Q: What does vdW-DF give for fcc W?
A: The mean density of states in a window of roughly ±0.2 eV centred on E$_F$ is 1.329 states/eV per atom and the average Fermi velocity is 4.632 10⁵ m/s.

Q: What does GGA-PBEsol give for Pt$_2$NiSi$_6$ [Immm, #71]?
A: The ρ is 7.620 g cm⁻³, the average nearest-neighbor distance is 2.376 Å, the lattice parameter along the a axis is 3.998 Å, the b is 5.630 Å, the c is 11.96 Å and the average of the 8 shortest interatomic distances from the Pt site is 2.487 Å.